Simulation summary

We ran DFT-r2SCAN on 4H-SiC (P63mc) with O on 6.25% of the C sites (3.0×10²¹ cm⁻³) (periodic array of neutral dopants, site beside 4 Si (hexagonal), at the undoped r2SCAN lattice, site symmetry m, no spin-orbit coupling) (remark: not checked against measurements; the structure may be peculiar to so small a cell; another form is close in energy, and other methods may prefer it; one dopant per cell can't show mixed charge states) and found that its free-carrier-to-dopant ratio n_free/N_dop (carriers in host bands) is 0.00.
We ran PBEsol on HSE06 geometries on the W_Hf–Si_Hf pair in monoclinic HfO2 (+1 charge state, S = 1/2, symmetry close to C1) and found that its summed spin population Σρ(Hf) is 0.07 electrons, its summed spin population Σρ(O) is 0.26 electrons, its summed spin population Σρ(Si) is 0.00 electrons and its summed spin population Σρ(W) is 0.67 electrons.
We ran DFT-PBEsol on the band of the N-H stretch of hydrogen-bonded NH bonded to C and Si (one mode per cell) at the reacting site before the step O-H* + O-SiH2(NHtBu)* → (O)2SiH2* + tBuNH2 (earlier: SiH2(NHtBu)2 binds at O-H and loses NHtBu as tBuNH2) on a-InGaZnO4 terminated by OH at an areal density of 6.9 nm⁻² (lateral cell size 1.2 nm²) (remark: one small patch, and a learned potential made the glass) and found that its mean bond length ⟨r⟩ of the stretching bonds is 1.038 Å.
We ran PW6B95-D3(BJ)//ωB97X-D3(BJ) on the reactant-side complex (gas-phase protolysis, Al(CH3)(NH2)Cl + NH3 → Al(NH2)2Cl + CH4) (multiplicity: singlet) (remark: not checked against measurements) and found that its enthalpy relative to the separated reactants at 298 K is -101.1 kJ mol⁻¹.
We ran ωB97M-V//ωB97X-D3(BJ) on the gas-phase abstraction Sc(MeCp)3 + OH → Sc(cyclo[C(CH2)CHCHCHCH])(MeCp)2 + H2O (remark: this method missed its lab check on transition metals' reaction enthalpies) and found that its ΔH of reaction at 298 K is -140.0 kJ mol⁻¹, its ΔG_rxn (100 °C, 1 bar) is -142.6 kJ mol⁻¹, its ΔG_rxn (200 °C, 1 bar) is -143.6 kJ mol⁻¹, its ΔG_rxn (300 °C, 1 bar) is -144.7 kJ mol⁻¹ and its ΔG_rxn (400 °C, 1 bar) is -145.8 kJ mol⁻¹.
We ran TASK on interstitial H defect near the a-SiO2/β-Ga2O3 interface with (-201) orientation (5.9 Å from interface 2 in a-SiO2, bonded to 1 O for q = +1 and to 1 Si for q = -1) (remark: one site in one model; shallow levels aren't counted; includes a wider rearrangement of the stack; its depth differs with its charge) and found that its ground-state charge q at the p-type limit (E_F = VBM) of β-Ga2O3 is 1 e and its preferred charge state for Fermi level at CBM (β-Ga2O3) is -1 e.
We ran DFT-r2SCAN on c-SrTiO3:Cl (Pm-3m) with Cl_O on 2.08% of O sites, 1.0×10²¹ cm⁻³ (neutral dopants arranged periodically, fixed undoped r2SCAN cell, without spin-orbit interaction) (remark: not checked against measurements; forms that distort the whole host were lower) and found that its change in energy with doping of the lowest level arising from valence band edge splitting is -0.081 eV, its spectral weight of the lowest VBM-derived level is 63 %, its doping-induced shift of the second-lowest sublevel of the split valence band edge is 0.006 eV and its weight of the second-lowest split VBM level in the spectral function is 33 %.
When the point defect Sb_N in Al1 N1 (total spin moment of 0 μB in the +6 charge state and 1 μB in the +5 charge state) is calculated with DFT-r2SCAN (remark: one charge is never the lowest (negative U); an unsure charge correction; such energies were too low in their lab check), the vertical transition energy for radiative electron capture, initial charge state +6 is 3.64 eV and the vertical photoionisation energy for hole release from charge state +6 is 1.26 eV.